Compound & Space group & Case & Method & Result \\
\hline
CdAg2Li & No. 225 & - & r2SCAN+D3(BJ) & D(E) averaged from about 0.2 eV below to about 0.2 eV above EF 0.299 states/eV per atom; average electron speed at the Fermi level 11.98 10⁵ m/s \\
TaTiS2 (100) & No. 44 & 4.9 Å film & PBEsol & D(E) averaged from about 0.2 eV below to about 0.2 eV above EF 0.537 states/eV per atom \\